Task: estimate the HSE06 hybrid DFT result for an O(P) center (site 2 of 2) in Sr₈AuP₅ in I4̄ (substitution level 1/10) (remark: doubtful: it includes the strain energy of another functional's geometry).
Answer: ΔE_sub -1.4 eV

Task: estimate the DFT (PBEsol) result for a Br(O) center (site 3 of 4) in NbVO₅ in Pnma (substitution level 1/20).
Answer: ΔE_sub 2.6 eV

Q: What does HSE06 hybrid DFT give for a Zn(Ga) center in Ca₅Ga₂Al in Fmmm (substitution level 1/8)?
A: The ΔE_sub is 0.6 eV.

Task: estimate the DFT (PBEsol) result for Sb substituting for Te (site 1 of 2) in MgCu2SiSTe3 in Cm (1 in 12).
Answer: ΔE_sub 1.1 eV

Task: estimate the r2SCAN meta-GGA result for a Sr(Ca) center in CaAg₂Sn in Pmmn (substitution level 1/8) (remark: doubtful: it relaxed to a cell whose proportions differ from the given one's by over 8%).
Answer: ΔE_sub 0.0 eV

Q: What does r2SCAN meta-GGA give for S substituting for Te in Pt2AuTe3 in P-3m1 (1 in 18)?
A: The ΔE_sub is -0.1 eV.

Task: estimate the vdW-DF result for a Co(Rh) center in RhCu₂ in P3̄m1 (substitution level 1/9) (remark: doubtful: it includes the strain energy of another functional's geometry).
Answer: ΔE_sub 0.1 eV

Q: What does r2SCAN meta-GGA give for a Hf(Ti) center (12-fold site) in Ti₆Ga₂P in P6̄2m (substitution level 1/18)?
A: The ΔE_sub is 0.5 eV.

Q: What does r²SCAN+rVV10 give for a Li(Cu) center in Pt₂CuAl in Pmmm (substitution level 1/8)?
A: The ΔE_sub is -0.9 eV.

Task: estimate the DFT-LDA result for a Sn(Al) center in NbIrCuAl in F4̄3m (substitution level 1/8) (remark: doubtful: it includes the strain energy of another functional's geometry).
Answer: ΔE_sub 1.4 eV

Q: What does HSE06 hybrid DFT give for Sb substituting for Te (site 3 of 4) in Cd3SeTe2 in Cm (1 in 12)?
A: The ΔE_sub is 2.1 eV.

Task: estimate the AM05 result for a Ge(Tl) center in Li₃Tl in Fm3̄m (substitution level 1/8) (remark: doubtful: it includes the strain energy of another functional's geometry).
Answer: ΔE_sub -0.3 eV

Q: What does BEEF-vdW give for a Si(P) center in RbAlPH in P6₃mc (substitution level 1/18) (remark: doubtful: it includes the strain energy of another functional's geometry)?
A: The ΔE_sub is 2.4 eV.

Q: What does DFT (PBEsol) give for a Zr(Ta) center (next to 7 Mo and 7 Ta) in Ta₃Mo₂ in R3̄m (substitution level 1/21)?
A: The ΔE_sub is 0.5 eV.

Q: What does MS0 give for an Au(Ca) center in K2NiF4-type C2S (substitution level 1/10) (remark: doubtful: it includes the strain energy of another functional's geometry)?
A: The ΔE_sub is 8.9 eV.

Q: What does r2SCAN meta-GGA give for a Hg(Li) center in LiSbF₆ (lithium hexafluoroantimonate(V)) in R3̄ (substitution level 1/4) (remark: doubtful)?
A: The ΔE_sub is 6.0 eV.